r2SCAN+rVV10 run on short-circuited thin-film capacitor of (001)-oriented P4mm BaTiO₃ contacted by the RuO₂ planes of two SrRuO₃(001) electrodes, 17 cation planes thick, ending in BaO, cubic perovskite SrRuO3 strained to fit the film, abrupt single-domain model, with Ca in place of all the outermost cations at its top interface, polarized away from the top interface (remark: not checked against measurements; a band edge is near the Fermi level in r2SCAN+rVV10, so carriers may spill into the film) finished: mid-film out-of-plane polarization as a fraction of the bulk value = 64 %
r2SCAN+rVV10 run on wurtzite Al₀.₆₇Sc₀.₃₃N(0001) capacitor with short-circuited Pt(111) electrodes, 16 cation planes thick, ordered alloy with zigzag chains of the rarer cation, fcc Pt strained to fit the film, abrupt single-domain model (remark: not checked against measurements) finished: mid-film out-of-plane polarization as a fraction of the bulk value = 101 %
r2SCAN+rVV10 run on wurtzite Al₀.₆₇Sc₀.₃₃N(0001) capacitor with short-circuited Ta(110) electrodes, 8 cation planes thick, ordered alloy with zigzag chains of the rarer cation, bcc Ta strained to fit the film, single domain (remark: not checked against measurements; the electrode is strained by up to 5.2%; an interface reacted) finished: mid-film out-of-plane polarization as a fraction of the bulk value = 101 %
r2SCAN+rVV10 run on a shorted capacitor of wurtzite AlN (0001) between Mo(111) electrodes, 8 cation planes thick, bcc Mo strained to fit the film, abrupt single-domain model (remark: not checked against measurements; an electrode reconstructed) finished: mid-film out-of-plane polarization as a fraction of the bulk value = 100 %
r2SCAN+rVV10 run on shorted MIM structure with TiN(001) plates and a (001)-oriented P4mm BaTiO₃ insulator, 17 cation planes thick, ending in TiO2, rock-salt TiN strained to fit the film, abrupt single-domain model (remark: not checked against measurements; the electrode is strained by up to 6.1%; carriers spilled into the film in r2SCAN+rVV10, so barriers and fields reflect a pinned band edge, not the interface) finished: mid-film out-of-plane polarization as a fraction of the bulk value = 80 %
r2SCAN+rVV10 run on shorted metal-ferroelectric-metal structure of Pca2_1 Hf₀.₅Zr₀.₅O₂(001) with W(110) as top and bottom electrodes, 8 cation planes thick, ordered alloy, bcc W strained to fit the film, abrupt single-domain model, polarization counted from cubic fluorite, with Ta in place of all the outermost cations and 1/2 O added for each outermost cation at its top interface, polarized toward the top interface (remark: not checked against measurements) finished: mid-film out-of-plane polarization as a fraction of the bulk value = 96 %
r2SCAN+rVV10 run on short-circuited TiN(111)/Al₀.₆₇Sc₀.₃₃N(0001)/TiN(111) capacitor with a wurtzite film and Ti-terminated electrodes, 8 cation planes thick, ordered alloy with zigzag chains of the rarer cation, rock-salt TiN strained to fit the film, abrupt single-domain model, with 2/3 N added for each outermost cation at its top interface, polarized away from the top interface (remark: not checked against measurements; the electrode is strained by up to 5.6%; an electrode reconstructed) finished: mid-film out-of-plane polarization as a fraction of the bulk value = 101 %
r2SCAN+rVV10 run on a shorted capacitor of tetragonal (P4mm) BaTiO3 (001) between TiC(001) electrodes, 16 cation planes thick, ending in TiO2 below and BaO above, rock-salt TiC strained to fit the film, abrupt single-domain model, polarized toward the top interface (remark: not checked against measurements; the electrode is strained by up to 8.2%) finished: mid-film out-of-plane polarization as a fraction of the bulk value = 87 %
r2SCAN+rVV10 run on a shorted capacitor of wurtzite AlN (0001) between Ti-ended TiN(111) electrodes, 8 cation planes thick, rock-salt TiN strained to fit the film, abrupt single-domain model (remark: not checked against measurements) finished: mid-film out-of-plane polarization as a fraction of the bulk value = 101 %
r2SCAN+rVV10 run on short-circuited VN(111)/AlN(0001)/VN(111) capacitor with a wurtzite film and V-terminated electrodes, 8 cation planes thick, rock-salt VN strained to fit the film, abrupt single-domain model (remark: not checked against measurements; the electrode is strained by up to 5.6%; an electrode reconstructed) finished: mid-film out-of-plane polarization as a fraction of the bulk value = 102 %
r2SCAN+rVV10 run on short-circuited TiN(111)/ZrO₂(001)/TiN(111) capacitor with a polar Pca2_1 film and Ti-terminated electrodes, 6 cation planes thick, rock-salt TiN strained to fit the film, abrupt single-domain model, polarization counted from cubic fluorite (remark: not checked against measurements; the film is so thin that its interfaces distort its middle) finished: mid-film out-of-plane polarization as a fraction of the bulk value = 76 %
r2SCAN+rVV10 run on a shorted capacitor of wurtzite GaN (0001) between CoAl(110) electrodes, 8 cation planes thick, CsCl-type CoAl strained to fit the film, abrupt single-domain model (remark: not checked against measurements) finished: mid-film out-of-plane polarization as a fraction of the bulk value = 101 %
r2SCAN+rVV10 run on a shorted capacitor of polar (Pca21) Hf0.5Zr0.5O2 (111) between Ru(0001) electrodes, 6 cation planes thick, ordered alloy, hcp Ru strained to fit the film, abrupt single-domain model, polarization counted from cubic fluorite, with 1/2 O removed and 1/2 F added for each outermost cation at its top interface, polarized away from the top interface (remark: not checked against measurements) finished: mid-film out-of-plane polarization as a fraction of the bulk value = 114 %
r2SCAN+rVV10 run on short-circuited thin-film capacitor of (001)-oriented P4mm PbZr₀.₅Ti₀.₅O₃ contacted by the SrO planes of two SrIrO₃(001) electrodes, 17 cation planes thick, ending in (Zr,Ti)O2, ordered alloy, cubic perovskite SrIrO3 strained to fit the film, abrupt single-domain model (remark: not checked against measurements; a band edge is near the Fermi level in r2SCAN+rVV10, so carriers may spill into the film) finished: mid-film out-of-plane polarization as a fraction of the bulk value = 79 %
r2SCAN+rVV10 run on a shorted capacitor of polar (Pca21) ZrO2 (001) between Nb(110) electrodes, 8 cation planes thick, bcc Nb strained to fit the film, abrupt single-domain model, polarization counted from cubic fluorite (remark: not checked against measurements) finished: mid-film out-of-plane polarization as a fraction of the bulk value = 93 %
r2SCAN+rVV10 run on shorted metal-ferroelectric-metal structure of Pca2_1 Hf₀.₅Zr₀.₅O₂(001) with Mo(110) as top and bottom electrodes, 8 cation planes thick, ordered alloy, at -2% biaxial strain, bcc Mo strained to fit the film, abrupt single-domain model, polarization counted from cubic fluorite (remark: not checked against measurements) finished: mid-film out-of-plane polarization as a fraction of the bulk value = 102 %
r2SCAN+rVV10 run on tetragonal P4mm PbTiO₃(001) slab between two Ni-terminated NiAl(001) contacts held at the same potential, 17 cation planes thick, ending in TiO2, CsCl-type NiAl strained to fit the film, abrupt single-domain model (remark: not checked against measurements; carriers spilled into the film in r2SCAN+rVV10, so barriers and fields reflect a pinned band edge, not the interface) finished: mid-film out-of-plane polarization as a fraction of the bulk value = 79 %
r2SCAN+rVV10 run on short-circuited TaN(111)/Hf₀.₅Zr₀.₅O₂(001)/TaN(111) capacitor with a polar Pca2_1 film and Ta-terminated electrodes, 8 cation planes thick, ordered alloy, rock-salt TaN strained to fit the film, abrupt single-domain model, polarization counted from cubic fluorite (remark: not checked against measurements; an electrode reconstructed) finished: mid-film out-of-plane polarization as a fraction of the bulk value = 112 %
r2SCAN+rVV10 run on a shorted capacitor of wurtzite Al0.67Sc0.33N (0001) between Mo(110) electrodes, 8 cation planes thick, ordered alloy with zigzag chains of the rarer cation, bcc Mo strained to fit the film, abrupt single-domain model (remark: not checked against measurements) finished: mid-film out-of-plane polarization as a fraction of the bulk value = 103 %
r2SCAN+rVV10 run on polar tetragonal (P4mm) PbTiO₃(001) slab between the (001) faces of two short-circuited iridium electrodes, 17 cation planes thick, ending in PbO, fcc Ir strained to fit the film, abrupt single-domain model (remark: not checked against measurements) finished: mid-film out-of-plane polarization as a fraction of the bulk value = 104 %
r2SCAN+rVV10 run on a shorted capacitor of wurtzite GaN (0001) between C-ended TaC(111) electrodes, 8 cation planes thick, rock-salt TaC strained to fit the film, single domain (remark: not checked against measurements; an interface reacted) finished: mid-film out-of-plane polarization as a fraction of the bulk value = 101 %
r2SCAN+rVV10 run on shorted metal/AlN/metal structure ((0001)-oriented wurtzite film, Ru(0001) electrodes), 8 cation planes thick, hcp Ru strained to fit the film, abrupt single-domain model (remark: not checked against measurements) finished: mid-film out-of-plane polarization as a fraction of the bulk value = 100 %
r2SCAN+rVV10 run on wurtzite Al₀.₈₆Sc₀.₁₄N(0001) capacitor with short-circuited Mo(111) electrodes, 8 cation planes thick, ordered alloy with zigzag chains of the rarer cation, bcc Mo strained to fit the film, abrupt single-domain model (remark: not checked against measurements; the electrode is strained by up to 5.8%) finished: mid-film out-of-plane polarization as a fraction of the bulk value = 100 %
r2SCAN+rVV10 run on shorted capacitor of polar (Pca21) Hf0.5Zr0.5O2 (001) on W(110) and under Mo(110), 8 cation planes thick, ordered alloy, bcc W and bcc Mo strained to fit the film, abrupt single-domain model, polarization counted from cubic fluorite, polarized away from the top interface (remark: not checked against measurements) finished: mid-film out-of-plane polarization as a fraction of the bulk value = 106 %